FeCo3 [Pm-3m]
functional: r2SCAN
cell length a: 3.535 Å
ρ: 8.743 g/cm^3
average distance from each atom to its closest neighbor: 2.500 Å
shortest interatomic distance d_min: 2.500 Å

cooperite (platinum(II) sulfide), P_S, 25% P doping
functional: r2SCAN
cell length a: 3.457 Å
lattice constant c: 6.258 Å
average bond length at the dopant site (4 nearest neighbors): 2.297 Å
volumetric strain based on volume per atom: 0.132 %

TaSnSe4 [P-3m1], As_Se (next to 3 Ta), 25% As doping
functional: PBE+D3(BJ)
cell length a: 3.657 Å
lattice constant c: 11.80 Å
average bond length at the dopant site (3 nearest neighbors): 2.603 Å
volumetric strain based on volume per atom: -2.300 %

TiCuSb [P6_3/mmc]
functional: PBE
cell length a: 4.526 Å
lattice constant c: 5.781 Å
ρ: 7.552 g/cm^3
average distance from each atom to its closest neighbor: 2.705 Å
shortest interatomic distance d_min: 2.613 Å